DFT results

At the r²SCAN+rVV10 level, PdTlBr3 [Pmma] shows a D_calc of 6.66 g/cm3 and a cohesive energy E_c of 2.81 eV atom⁻¹.